Calculated properties

Compound	Method	Remark	Thermochemical onset at 0 K [eV]
gas-phase dissociative ionization e⁻ + SiMe2(OSiH3) → SiMe(OSiH3) + CH3⁺ + 2 e⁻	ωB97M-V//ωB97X-D3(BJ)	not checked against measurements	11.92